Simulation summary

HSE run on NiFBr in P21/m, No. 11 finished: net spin moment = 0.67 Bohr magnetons per atom
LDA run on Y6SbO12 in R-3, No. 148 finished: E_form = -3.55 eV/atom
HSE run on Na2Cu2TiTe4 in C2/m, No. 12 finished: calculated band gap = 0.00 eV
PET-OMAD-S (machine-learned potential) run on PbSnSSe in R3m, at 1.5 GPa finished: lowest q = 0 optical phonon frequency ν_opt (minus sign if imaginary) = 43.29 cm⁻¹
SevenNet-l3i5 (machine-learned potential) run on AgSc4AlSe8 in P-42m, No. 111 finished: shear modulus (VRH average) = 6.66 GPa, VRH-averaged elastic modulus E = 16.94 GPa, C11 = 22.06 GPa, C12 = 10.66 GPa, C13 = 7.52 GPa, C33 = 17.13 GPa
r²SCAN run on Nb5Mo3 in P4/mmm, -2% biaxial strain in the (100) plane (remark: without LO-TO splitting) finished: top zone-centre optical mode = 262 cm⁻¹
HSE run on MgTi2C in R3m, No. 160 (remark: doubtful: it includes the strain energy of another functional's geometry) finished: E_form = -0.57 eV/atom
B3PW91 run on BaPdO3 in P6322, on the lattice of CaPdO3 finished: calculated minimum direct energy gap = 3.887 eV
optB88-vdW run on RbCd3ZnPAs2 in Pmm2, No. 25 (remark: without LO-TO splitting) finished: top zone-centre optical mode = 249 cm⁻¹
GGA-PBEsol run on Y4C2SbAs in P-6m2, No. 187 (remark: without LO-TO splitting) finished: top zone-centre optical mode = 486 cm⁻¹
r²SCAN run on KNa2BP2 in I4/mmm, No. 139 finished: E_form = -0.49 eV/atom
rev-vdW-DF2 run on SnS2 in R-3m, No. 166, -1.6% biaxial strain in the (0001) plane finished: volume per atom = 22.9 Å³ per atom
r²SCAN run on Zn7Se6Te in R3m finished: calculated minimum direct energy gap = 0.948 eV
PET-OMAD-S (machine-learned potential) run on Al2NP in Pmn21 finished: E_form = -0.78 eV/atom
HSE12s run on YRu2GeP in I4mm, No. 107 finished: near-Fermi-level density of states (DOS, window half-width ≈ 0.2 eV) = 0.279 states/eV per atom
DD-RSH-CAM run on K2LaYO4 in P2/m, No. 10, +1.12% shear strain between [010] and [001] finished: calculated band gap = 6.84 eV
GGA-PBEsol run on MnZn3Te4 in P-42m, No. 111 finished: volume per atom = 28.3 Å³ per atom
r²SCAN+D3(BJ) run on CaThI4Br2 in C2, No. 5 finished: density = 4.652 g cm⁻³, average nearest-neighbor distance ⟨d_NN⟩ = 2.964 Å, lattice parameter a = 7.548 Å, unit-cell edge length b = 12.53 Å, lattice constant c = 7.537 Å, β (conventional cell) = 109.7 deg
r²SCAN run on TiAl2Si in Cmcm, No. 63 finished: density = 3.527 g cm⁻³, average nearest-neighbor distance ⟨d_NN⟩ = 2.537 Å, lattice parameter a = 3.661 Å, unit-cell edge length b = 9.067 Å, lattice constant c = 7.371 Å, average distance from the Ti site to its 13 nearest neighbors = 2.900 Å
LDA run on LaMoN3 in Pmc21, No. 26, -1.6% uniaxial strain along [010] finished: calculated minimum direct energy gap = 1.300 eV
r²SCAN run on ZnS in R3m, No. 160, on the lattice of ZnSe finished: average nearest-neighbor distance ⟨d_NN⟩ = 2.451 Å, average distance from the S site to its 4 nearest neighbors = 2.454 Å
GGA-PBEsol run on Hg2Pb2AsP2Sb in C2, No. 5 finished: lowest q = 0 optical phonon frequency ν_opt (minus sign if imaginary) = 25.64 cm⁻¹
r²SCAN run on B5N2As2Sb in R3m (remark: without LO-TO splitting) finished: top zone-centre optical mode = 974 cm⁻¹
GGA-PBEsol run on InGa3As2Sb2 in Amm2, No. 38 finished: lowest q = 0 optical phonon frequency ν_opt (minus sign if imaginary) = 39.08 cm⁻¹